Calculated properties

At the DFT-PBEsol level, Ga2In4P3As3 in Cm ((001) plane strained biaxially by -1.5%) shows an energy relative to the unstrained cell of 5.106 meV/atom and a mean in-plane stress, positive in tension of -2.084 GPa. At the DFT-r2SCAN level, Hg6SSe2Te3 in P3m1 (shear strain of +1.8% between the [0001] and [1-100] directions) shows an energy relative to the unstrained cell of 0.384 meV/atom and a shear stress of 0.212 GPa. At the DFT-PBEsol level, InBa2SbSe5 in Cmc21 (+1.5% [001] uniaxial strain) shows an energy relative to the unstrained cell of 0.670 meV/atom and a uniaxial stress, positive in tension of 0.513 GPa. According to GFN1-xTB (tight binding), ordered Sn0.5Ge0.2Si0.3 in R3m (+3% [0001] uniaxial strain) has an energy relative to the unstrained cell of 5.336 meV/atom and a uniaxial stress, positive in tension of 2.172 GPa. According to PET-OMAD-S (machine-learned potential), HfSnSi2O8 in Imm2 ((001) in-plane biaxial strain of +1.6%, no out-of-plane cell relaxation) has an energy relative to the unstrained cell of 6.627 meV/atom and a mean in-plane stress, positive in tension of 6.281 GPa. At the PET-OMat-S (machine-learned potential) level, ordered AlAs0.2Sb0.8 in R3m ((0001) plane strained biaxially by +2%) shows an energy relative to the unstrained cell of 7.809 meV/atom and a mean in-plane stress, positive in tension of 2.108 GPa. At the GFN1-xTB (tight binding) level, h-BN in P63/mmc ((0001) plane strained biaxially by -3%) shows an energy relative to the unstrained cell of 61.30 meV/atom and a mean in-plane stress, positive in tension of -38.21 GPa. According to MACE-MPA-0 (machine-learned potential), Ti2ZrHfO8 in C222 (ε = +3.6% along [001], all other strain components zero) has an energy relative to the unstrained cell of 12.70 meV/atom and a uniaxial stress, positive in tension of 8.320 GPa. At the PET-OMat-S (machine-learned potential) level, ordered TiSi0.75Ge0.25 in Pmmm ((010) in-plane biaxial strain of +2%, no out-of-plane cell relaxation) shows an energy relative to the unstrained cell of 12.31 meV/atom and a mean in-plane stress, positive in tension of 6.224 GPa. According to PET-OMat-S (machine-learned potential), In2CaSi2 in P4mm (+1% [001] uniaxial strain) has an energy relative to the unstrained cell of 0.370 meV/atom and a uniaxial stress, positive in tension of 0.418 GPa. At the PET-OMat-S (machine-learned potential) level, IrCoSi2 in P21 (-1% uniaxial strain along [100]) shows an energy relative to the unstrained cell of 0.687 meV/atom and a uniaxial stress, positive in tension of -1.829 GPa. According to rev-vdW-DF2, YGe2SbTe5 in P3m1 ((0001) plane strained biaxially by -1.5%) has an energy relative to the unstrained cell of 3.452 meV/atom and a mean in-plane stress, positive in tension of -1.222 GPa. According to SevenNet-l3i5 (machine-learned potential), ordered GeSe0.5Te0.5 in Cm ((010) plane strained biaxially by +2%) has an energy relative to the unstrained cell of 3.435 meV/atom and a mean in-plane stress, positive in tension of 1.008 GPa. According to SevenNet-l3i5+D3(BJ) (machine-learned potential), Sr2BaP2O8 in R-3m ((0001) plane strained biaxially by +3%) has an energy relative to the unstrained cell of 11.29 meV/atom and a mean in-plane stress, positive in tension of 4.257 GPa. At the PET-MAD-S 1.6 (machine-learned potential) level, Ta2W2MoN5 in P3m1 (+2.4% biaxial strain in the (0001) plane, other dimensions held) shows an energy relative to the unstrained cell of 24.33 meV/atom and a mean in-plane stress, positive in tension of 14.98 GPa. According to rigid-ion Morse (force field), TiZrMn2O6 in R3 ((0001) plane strained biaxially by +1.5%) has an energy relative to the unstrained cell of 5.527 meV/atom and a mean in-plane stress, positive in tension of 4.904 GPa. At the EAM (force field) level, Au in Fm-3m (+4.5% biaxial strain in the (001) plane, other dimensions held) shows an energy relative to the unstrained cell of 70.93 meV/atom and a mean in-plane stress, positive in tension of 12.67 GPa. At the GFN1-xTB (tight binding) level, Ga2BeO4 in P21/m ((001) plane strained biaxially by +1.2%) shows an energy relative to the unstrained cell of 1.977 meV/atom and a mean in-plane stress, positive in tension of 2.215 GPa. At the MACE-MPA-0 (machine-learned potential) level, TaMo5N6 in C2/m (+1% biaxial strain in the (001) plane) shows an energy relative to the unstrained cell of 4.420 meV/atom and a mean in-plane stress, positive in tension of 6.762 GPa. At the DFT-PBE level, ordered Ta0.5Nb0.5P in Imm2 ((100) plane strained biaxially by +2%) shows an energy relative to the unstrained cell of 12.34 meV/atom and a mean in-plane stress, positive in tension of 5.991 GPa. According to SevenNet-0 (machine-learned potential), ordered W0.75Mo0.25O3 in Pmm2 (-1.5% [010] uniaxial strain) has an energy relative to the unstrained cell of 1.899 meV/atom and a uniaxial stress, positive in tension of -2.787 GPa. At the DFT-PBEsol level, Al3InNAs3 in Cm ((001) plane strained biaxially by +1%) shows an energy relative to the unstrained cell of 1.337 meV/atom and a mean in-plane stress, positive in tension of 1.078 GPa. According to MACE-MPA-0 (machine-learned potential), ordered Hf0.5Zr0.5O2 in P-4m2 ((001) plane strained biaxially by +2.4%) has an energy relative to the unstrained cell of 21.60 meV/atom and a mean in-plane stress, positive in tension of 12.11 GPa. At the DFT-PBEsol level, Nb5TaN6 in Pmm2 ((100) plane strained biaxially by +0.5%) shows an energy relative to the unstrained cell of 0.853 meV/atom and a mean in-plane stress, positive in tension of 3.334 GPa. According to DFT-PBEsol, a sheet of MoSe2 (-1.2% uniaxial strain in its plane, at right angles to a shortest lattice vector) has an energy relative to the unstrained cell of 1.741 meV/atom and a uniaxial stress, positive in tension of -1.411 N/m. At the CHGNet 0.3.0 (machine-learned potential) level, CoNi3Si8 in C2/m (+2% biaxial strain in the (100) plane, other dimensions held) shows an energy relative to the unstrained cell of 8.528 meV/atom and a mean in-plane stress, positive in tension of 5.018 GPa. According to rev-vdW-DF2, HfSSe in P3m1 ((0001) plane strained biaxially by +1.5%) has an energy relative to the unstrained cell of 4.888 meV/atom and a mean in-plane stress, positive in tension of 2.160 GPa. At the DFT-PBE level, CdHg3STe3 in Pmm2 (+1.5% uniaxial strain along [100]) shows an energy relative to the unstrained cell of 0.860 meV/atom and a uniaxial stress, positive in tension of 0.539 GPa. At the PET-OMAD-S (machine-learned potential) level, ordered Sn0.25Ge0.75 in P-4m2 ((100) in-plane biaxial strain of +2%, no out-of-plane cell relaxation) shows an energy relative to the unstrained cell of 7.849 meV/atom and a mean in-plane stress, positive in tension of 2.376 GPa. At the MACE-MPA-0 (machine-learned potential) level, Ti2ZrBa3O9 in P4/mmm (shear strain of +4.5% between the [110] and [001] directions) (remark: doubtful: the cells may differ in a second way, such as a distortion that only some of them made, so their differences needn't come from the stated change) shows an energy relative to the unstrained cell of -3.451 meV/atom. At the SevenNet-l3i5 (machine-learned potential) level, Zr3VN4 in Pm-3m (+1% biaxial strain in the (001) plane, other dimensions held) shows an energy relative to the unstrained cell of 4.506 meV/atom and a mean in-plane stress, positive in tension of 5.991 GPa. At the PET-OMAD-S (machine-learned potential) level, K2Sr3La2O7 in Immm (-1.2% uniaxial strain along [100]) shows an energy relative to the unstrained cell of 1.631 meV/atom and a uniaxial stress, positive in tension of -2.438 GPa.